formula	system	method	remark	imaginary vibrational frequency of H in the fixed host (lowest of three modes) [cm⁻¹]	H vibrational frequency (host atoms fixed, middle of three modes) [cm-1]	H vibrational frequency (frozen host, highest of three modes) [cm-1]
an extra H atom in amorphous Pd78Cu6Si16	in one cell, at the highest saddle of the easiest endless path, with nearby atoms Pd 1.66, Pd 1.72, Pd 1.74 Å away	r2SCAN meta-GGA	a learned potential made the glass	469	1219	1602